- CaNi4Ge6 (I-42m): r2SCAN mean atomic volume 15.6 A^3/atom
- intermetallic Mg₈Pd (I4/mmm, No. 139): r2SCAN interband imaginary permittivity ε″ at 3 eV 4.2, interband imaginary permittivity ε″ at 5 eV 1.3
- thallium mercury manganese chloride (TlHgMnCl₅) (C2/c, No. 15): r2SCAN+U+rVV10 average QTAIM charge of Tl 0.78 e, average QTAIM charge of Hg 0.97 e, average QTAIM charge of Mn 1.41 e, average QTAIM charge of Cl -0.63 e
- thallium cerium neptunium sulfide (Tl₂CeNp₂S₆) (C2/m, No. 12), neptunium-237 Mössbauer spectra: r2SCAN+rVV10 Np Mössbauer isomer shift with respect to NpAl₂ 13 mm/s
- intermetallic Sc₂PtZn₁₆ (R3m, No. 160): r2SCAN ωp 3.44 eV, rms Fermi velocity ⟨v_F²⟩^(1/2) 4.41 ×10⁵ m/s, ρ·λ 20.3 ×10⁻¹⁶ Ω m², ωp,min 3.22 eV, Drude plasma energy (maximum over directions) 3.85 eV, figure of merit ρλ along the optimal transport axis 16.4 ×10⁻¹⁶ Ω m²
- vanadium oxytrifluoride (Pm, No. 6): r2SCAN+rVV10 shifted to the HSE06 gap refractive index at 589 nm in a direction 46° from the a axis 1.80, nb(589 nm) 1.90, refractive index at 43° from [001] at a wavelength of 589 nm 1.98
- intermetallic Y₂CuSn (Amm2, No. 38): r2SCAN total DOS at the Fermi energy calculated with SOC 0.51 per eV per atom
- YSeS (Immm, No. 71): r2SCAN linear pressure coefficient of Eg -67.0 meV/GPa, calculated ∂Eg/∂(ln V) 3.85 eV, bulk modulus (K) 57.5 GPa